1. aqueous cleavage of the Ge-Ge bond of Ge(GeH3)(OH)2-GeH3 (a cluster model of germanium) by HF with acetic acid, 3 extra explicit H2O, [preassociated etchant] = 1 M, associative mechanism: ωB97M-V/SMD//B3LYP-D4 (remark: this method missed its lab check; ωB97M-V's barriers for Ge and SiGe are far above those from measured etch rates) contribution of the gas-phase electronic energy to Δ‡G at T = 25 °C 102.7 kJ mol⁻¹, implicit solvation contribution to the free energy barrier at 25 °C -28.9 kJ mol⁻¹, ZPE correction to the activation free energy at 25 °C -0.2 kJ mol⁻¹, thermal enthalpy component of the free energy barrier at 25 °C 2.1 kJ mol⁻¹, entropic contribution (−TΔS‡) to the Gibbs free energy of activation at 25 °C 51.2 kJ mol⁻¹
2. gallium arsenide (GaAs) in F-43m, ordered alloy with Al substituting for 1 of 4 Ga atoms, neutral Ga3AlAs4 supercell, space group P-43m, (111)[11-2] shear, all other stress components relaxed: r2SCAN meta-GGA ε_⊥ (normal to the slip plane) at shear strain γ = 21% 0.0 %, ε_⊥ (normal to the slip plane) at shear strain γ = 24.5% -0.1 %, ε_⊥ (normal to the slip plane) at shear strain γ = 28% -0.3 %, ε_⊥ (normal to the slip plane) at shear strain γ = 31.5% -0.6 %, ε_⊥ (normal to the slip plane) at shear strain γ = 35% -0.9 %, ε_⊥ (normal to the slip plane) at shear strain γ = 38.5% -1.4 %
3. amorphous InGaZnO4 quenched at 3 K/ps, O atom (bonded to 2 In and 2 Ga; 2.71 Å from the defect) at interstitial H (charge -1; as H on metal; nearest metals In at 1.8 Å, Ga at 2.1 Å, Ga at 2.6 Å, Ga at 2.8 Å and Ga at 2.8 Å): r2SCAN meta-GGA (remark: such values missed their lab check; a learned potential made the glass; usually not the lowest form at this charge; includes a lasting rearrangement of the glass) nuclear quadrupole coupling constant C_Q of ¹⁷O -4.28 MHz, η_Q 0.79
4. GaAs (F-43m) at 6.25% Si occupancy of the As site (1.4×10²¹ Si atoms per cm³), periodic doping, neutral charge state, lattice vectors held at pristine r2SCAN values, -43m symmetry at the dopant: r2SCAN meta-GGA (remark: not checked against measurements) interatomic distance from Si averaged over its first nearest neighbors (1NN) 2.387 angstrom, shift of Si away from its nominal lattice site 0.00 angstrom, avg. NN bond length of the replaced host atom (undoped) 2.454 angstrom
5. single gas-phase pair of neutral Li and K atoms, lowest electronic state found, interaction energy divided by the bare nuclear Coulomb repulsion: scalar-relativistic r2SCAN (remark: not checked against measurements) ratio of the interatomic potential to the unscreened nuclear Coulomb repulsion at 0.05 Å 0.709, ratio of the interatomic potential to the unscreened nuclear Coulomb repulsion at 0.07 Å 0.633, ratio of the interatomic potential to the unscreened nuclear Coulomb repulsion at 0.1 Å 0.539, ratio of the interatomic potential to the unscreened nuclear Coulomb repulsion at 0.125 Å 0.476, ratio of the interatomic potential to the unscreened nuclear Coulomb repulsion at 0.15 Å 0.425, ratio of the interatomic potential to the unscreened nuclear Coulomb repulsion at 0.2 Å 0.349
6. antiperovskite Ti3InC in Pm-3m, cell and coordinates from the r²SCAN meta-GGA: r2SCAN meta-GGA average Fermi velocity 2.79 ×10⁵ m/s
7. bare W(110) vs. a-SiO2 (4.1 OH/nm²), initial uptake of (cyclopentadienyl)trimethoxohafnium after the inhibitor aniline (100 Pa; a layer with a one-molecule gap in each cell wherever it stays), p_precursor = 10 Pa: transition-state theory on r2SCAN+rVV10 (no better than guessing on published processes) (remark: this method missed its lab check on sticking probabilities; first steps on ideal surfaces, not a film's selectivity; one patch of a glass that a learned potential made; the slab has a lower form; this approach missed its lab check on selectivity; uptake on W(110) may be too high) log10(R_W(110)/R_SiO2) for uptake at 150 °C 0.0, log10(R_W(110)/R_SiO2) for uptake at 250 °C 0.0, log10(R_W(110)/R_SiO2) for uptake at 350 °C 0.6
8. amorphous In-Ga-Zn-O (In:Ga:Zn = 2:1:2), O atom (bonded to 2 In and 1 Ga; 3.36 Å from the defect) at an O vacancy holding one H (charge +1; as H on metal; the missing O was bonded to 3 In; nearest metals In at 2.1 Å, In at 2.1 Å, In at 2.6 Å, In at 3.3 Å and Zn at 3.5 Å): r2SCAN meta-GGA (remark: such values missed their lab check; a learned potential made the glass; the sign means little, as η is near 1) nuclear quadrupole coupling constant C_Q of ¹⁷O 3.53 MHz, η_Q 0.96
9. aqueous conversion of [Fe(C2H5NO2)(OH)(H2O)4]²⁺ (octahedral, sextet, ligand bound by 1 carboxyl O, protonated at amine N) to [Fe(C2H5NO2)(OH)(H2O)3]²⁺ (octahedral, sextet, ligand bound by 2 carboxyl O, protonated at amine N), balanced by liquid water; ligand, in any protonation state: glycinate: ωB97M-V/SMD//B3LYP-D4 with no outer waters (remark: not checked against measurements) standard Gibbs free energy change at 25 °C 11.8 kJ mol⁻¹
10. a-InGaO (In:Ga = 1:5), O atom (bonded to 1 In and 2 Ga; 1.69 Å from the defect) at interstitial H (charge +1; as a hydroxyl; nearest metals Ga at 2.4 Å, Ga at 2.5 Å, In at 2.5 Å, Ga at 2.8 Å and Ga at 2.9 Å): r2SCAN meta-GGA (remark: not checked against measurements; a learned potential made the glass; without the cell's charged background, about 0.2 eV higher per unit of positive charge; with the core hole its sign may differ) initial-state chemical shift of the O 1s binding energy from its mean in the defect-free film 0.48 eV, O 1s binding energy shift in the initial-state approximation, relative to the same atom without the defect 0.36 eV
11. oxygen vacancy (V_O) close to the interface between amorphous HfO2 and amorphous In3GaZn2O8, 2.8 Å into the amorphous In3GaZn2O8 from interface 2, total charge +1, reaction: H in the O vacancy → the vacancy + H on a nearby anion: HISS + transition-state theory with a kT/h prefactor (remark: one path at one site in one model; the products have a lower arrangement; not checked against measurements) log10(k_rev/s⁻¹) with zero-point energy correction at 125 °C 2.2, log10(k_rev/s⁻¹) with zero-point energy correction at 400 °C 6.8
12. cubic iridium (Ir) in Fm-3m, tungsten diffusion by exchange with a vacancy, Ir-site substitutional–vacancy pair, vacancy also on the Ir site: PBEsol on r2SCAN geometries (remark: the same calculation in r2SCAN missed its lab check on differences between solutes) activation energy for diffusion including vacancy formation, thermal equilibrium vacancies 5.11 eV, diffusion activation energy at constant vacancy concentration 3.27 eV
13. rutile TiO2 supercell (8 formula units) with 1 Sn substituting for Ti, (110) film clamped to the lattice of RuO2, space group C2/m, the ideal rutile cell's axes a ≤ b, single domain at 0 K and fixed strain: r2SCAN+rVV10 with PBEsol's Born charges and ε∞ (remark: this method missed its lab check; a very soft mode makes the permittivity uncertain normal to the film; functionals disagree on whether it's polar; undoped rutile TiO2 comes out much too soft) smallest principal static dielectric constant ε_s,min 233, middle eigenvalue of the static dielectric tensor 327, largest principal zero-frequency dielectric constant 1350
14. hcp cobalt, substitutional ruthenium impurity: RPBE (remark: this method missed its lab check) minimum principal component of the elastic dipole tensor (positive = expansive) 4.1 eV, intermediate eigenvalue of the elastic dipole tensor (positive for lattice expansion) 4.7 eV, largest eigenvalue of the defect force-dipole tensor (positive when the defect expands the lattice) 4.7 eV
15. wurtzite Al0.67Sc0.33N(0001) film sandwiched between two Al(111) electrodes under short-circuit boundary conditions, 8 cation planes thick, ordered alloy with zigzag chains of the rarer cation, fcc Al strained to fit the film, abrupt single-domain model, with 1/3 N added for each outermost cation at its top interface, at the top electrode: LDA on r2SCAN+rVV10 geometries (remark: the same calculation in r2SCAN+rVV10 missed its lab check; an electrode reconstructed; includes any change in the interface's bonding) electron barrier with polarization pointing away from the electrode minus that with it pointing toward the electrode -0.02 eV
16. Ti(CH3)Cp2 adsorbed on Al-terminated Al3Ti(110): r2SCAN+rVV10//rev-vdW-DF2 (remark: the same calculation in rev-vdW-DF2 missed its lab check) formation energy, ΔE_form, using solid Ti, CH4 gas and H2 gas as references 11.21 eV
17. single gas-phase pair of neutral Br and Ta atoms, unrestricted formalism, lowest electronic state obtained: scalar-relativistic r2SCAN expectation value of the total spin-squared operator S² at r = 1.4 Å 1.01, expectation value of the total spin-squared operator S² at r = 1.5 Å 1.01, expectation value of the total spin-squared operator S² at r = 1.6 Å 1.01, expectation value of the total spin-squared operator S² at r = 1.8 Å 1.01, expectation value of the total spin-squared operator S² at r = 2 Å 6.01, expectation value of the total spin-squared operator S² at r = 2.2 Å 6.01
18. hydroxylated m-ZrO2(-111) surface (4.5 bridging OH/nm²), reaction O-H* + Hf(NMe2)4 → O-Hf(NMe2)3* + HNMe2 (Hf(NMe2)4 = tetrakis(dimethylamido)hafnium) at a full inhibitor layer of butylphosphonic acid (bound by BuPO3H2 + OH* → PC4H10O3* + H2O; 4.5 per nm²), less one molecule per cell,, 1.33 nm² of surface per supercell: r2SCAN+rVV10 (remark: not checked against measurements; a higher saddle may lie on the way; an unconfirmed saddle; the reference layer relaxed to a lower form) apparent activation energy relative to the separated reactants 0.80 eV, ΔE‡ (from the adsorbed state) 1.63 eV, change in transition-state energy on inhibition, inhibited minus uninhibited, most favourable site on each surface 3.27 eV
19. orthorhombic SrNi5P3 in Cmcm, r2SCAN-relaxed structure, a < c < b: PBEsol + Boltzmann transport with a constant mean free path (remark: the same calculation in r2SCAN missed its lab check; a component's sign depends on the scattering that is assumed) ordinary Hall coefficient R_0 at 295 K in a weak field parallel to a (negative for electron-like carriers) -0.016 ×10⁻¹⁰ m³/C, weak-field ordinary Hall coefficient at 295 K with the magnetic field along the b axis -0.701 ×10⁻¹⁰ m³/C, low-field ordinary R_H (295 K, H ∥ c) 2.06 ×10⁻¹⁰ m³/C, direction-averaged ordinary low-field Hall coefficient R_H at 295 K (negative for electrons) 0.447 ×10⁻¹⁰ m³/C
20. Al2O3 in non-crystalline form, one He atom, lowest-energy solute site in one amorphous cell, centred 2.5 Å from the nearest atom of the solute-free host, minimum solute–host separation r(He–O) = 2.53 Å: PBE0-D3(BJ) on r2SCAN+rVV10 geometries (remark: not checked against measurements; a learned potential made the glass) incorporation energy E_inc (free-gas reference, negative means bound) 0.15 eV
21. hydrogen-terminated 4H-SiC(0001) surface with one H bonded to each topmost Si, reaction Si-H* + MoO2Cl2 → Si-Cl* + MoHO2Cl, 0.98 nm² slab cell, gas phase at 10 Pa: transition-state theory on rev-vdW-DF2//r2SCAN+rVV10 (remark: this method missed its lab check on sticking probabilities; on the hexagonally stacked one of this polytype's two terraces; with estimated vibrations) log10 of the rate constant from the adsorbed state in s⁻¹ at 250 °C -3.3
22. cubic IrAl in Pm-3m, unsupported (110) film with a thickness of 2.96 nm, made, 14 atomic layers thick, [001] transport direction, T = 300 K: PBEsol on rescaled r2SCAN geometries (remark: not checked against measurements) width-normalised ballistic conductance for a chemical potential shift of -0.2 eV 17.7 G₀/nm, width-normalised ballistic conductance for a chemical potential shift of -0.1 eV 16.7 G₀/nm, width-normalised ballistic conductance for a chemical potential shift of +0.1 eV 15.9 G₀/nm, width-normalised ballistic conductance for a chemical potential shift of +0.2 eV 17.1 G₀/nm
23. am-In2O3, O atom (bonded to 3 In at 2.11 to 2.15 Å), sample 4, generated by quenching, no defect introduced: r2SCAN meta-GGA (remark: such values missed their lab check; a learned potential made the glass) nuclear quadrupole coupling constant C_Q of ¹⁷O 5.53 MHz, η_Q 0.28
24. alpha-quartz SiO2 in P3221, B on Si's site next to interstitial F, charge -1, C1 symmetry, local vibrational mode: the 2nd highest of 4: PBEsol at r2SCAN's lattice (remark: its lab check passed, but had no case like this) harmonic frequency 1332 1/cm
25. gas-phase reaction SnCl → Sn + Cl: ωB97M-V//PBE0-D3(BJ) (remark: spin-orbit coupling is treated only roughly) bond dissociation enthalpy at 298 K 365.4 kJ mol⁻¹, reaction Gibbs energy, Δ_rG, at T = 298 K and p = 1 bar 341 kJ mol⁻¹, reaction Gibbs energy, Δ_rG, at T = 500 K and p = 1 bar 325 kJ mol⁻¹, reaction Gibbs energy, Δ_rG, at T = 700 K and p = 1 bar 307 kJ mol⁻¹
26. the reaction MoO(OH)I2* → MoOI2* + OH* on Mo(110): RPBE//rev-vdW-DF2 (remark: further bonds break past the saddle) E_TS − E_IS, with the adsorbed reactant as initial state 0.37 eV
27. cluster of 6 Pd atoms on Ru(0001), lowest-energy structure lying parallel to the surface: r2SCAN+rVV10 minimum Pd–Pd distance within the cluster 2.73 angstrom, min. distance to a surface ruthenium atom 2.61 angstrom, Bader charge transfer from the cluster to the support (positive when the cluster loses electrons) -0.90 e, sum of the Hirshfeld spin moments of the cluster atoms 0.0 μ_B, adhesion energy of the cluster to the support, without cluster relaxation energy (positive = attractive) 17.08 eV
28. amorphous In-Ga-Zn-O (In:Ga:Zn = 3:1:1), O atom (bonded to 2 Ga and 1 Zn; 3.25 Å from the defect) at interstitial H (charge +1; as a hydroxyl; nearest metals In at 2.6 Å, In at 2.6 Å, In at 3.0 Å, Ga at 3.2 Å and In at 3.8 Å): r2SCAN meta-GGA (remark: not checked against measurements; a learned potential made the glass; without the cell's charged background, about 0.2 eV higher per unit of positive charge; with the core hole its sign may differ) initial-state chemical shift of the O 1s binding energy from its mean in the defect-free film 0.24 eV, O 1s binding energy shift in the initial-state approximation, relative to the same atom without the defect -0.05 eV
29. free-standing (110) slab of tetragonal (P42/nmc) Hf0.5Zr0.5O2 with 6 cation layers, 3.6 × 3.6 × 5.2 Å cell setting, Hf/Zr ordered in alternate layers, 2 O removed per 26 Å² of each surface and 2 F added per atom removed: one-shot HSE06 on r2SCAN+rVV10 orbitals and geometries (remark: not checked against measurements; it may have no barrier to the lower form; only metastable; the k-mesh can miss a band edge) depth of the bulk conduction band minimum below the mean vacuum level of the two faces 3.00 eV
30. a-InZnO (In:Zn = 1:1), 12 O atoms (those within 4 Å of the defect) at an O vacancy (charge +2; the missing O was bonded to 1 In and 3 Zn; nearest metals Zn at 2.0 Å, Zn at 2.2 Å, Zn at 2.5 Å, In at 2.6 Å and Zn at 3.4 Å): r2SCAN meta-GGA (remark: not checked against measurements; a learned potential made the glass; without the cell's charged background, about 0.2 eV higher per unit of positive charge) initial-state ⟨E_B(defect) − E_B(no defect)⟩ for the O 1s level of the same atoms 0.24 eV
31. orthorhombic scandium monogermanide (ScGe) in Cmcm, r2SCAN-optimized geometry with lattice parameters c < a < b: r2SCAN+SOC + Boltzmann transport with a constant mean free path (remark: the same calculation in r2SCAN missed its lab check; so anisotropic that a polycrystal's value can lie far from the mean) ordinary Hall coefficient R_0 at 295 K in a weak field parallel to a (negative for electron-like carriers) -0.668 ×10⁻¹⁰ m³/C, weak-field ordinary Hall coefficient at 295 K with the magnetic field along the b axis 1.78 ×10⁻¹⁰ m³/C, low-field ordinary R_H (295 K, H ∥ c) 6.71 ×10⁻¹⁰ m³/C, direction-averaged ordinary low-field Hall coefficient R_H at 295 K (negative for electrons) 2.60 ×10⁻¹⁰ m³/C
32. reaction H2O + Si(OH)2(OSiH3)2 → SiH3(OH) + Si(OH)3(OSiH3) in aqueous solution, in pure water, 1 M undissociated molecules, continuum solvation only: PBE0-D3(BJ)/SMD//B3LYP-D4 (remark: checked against only a few measurements) free energy of reaction ΔG_r (T = 25 °C) 7.0 kJ mol⁻¹